HF-modified hydroxylated α-cristobalite SiO₂(101), starting from 4.9 single silanols per nm² and adsorbing 1.2 HF per nm², 1.63 nm² cell | r2SCAN+rVV10 | E_HOMO of the slab (vs. vacuum level) -8.13 eV | vacuum-aligned CBM energy of the slab -1.78 eV
initially bare Si(100), with buckled dimers (p(2×2)), after adsorbing 3.4 H per nm², 1.18 nm² cell | HSE06//r2SCAN+rVV10 (remark: r2SCAN+rVV10 missed its lab check on level shifts) | E_HOMO of the slab (vs. vacuum level) -5.33 eV | vacuum-aligned CBM energy of the slab -4.24 eV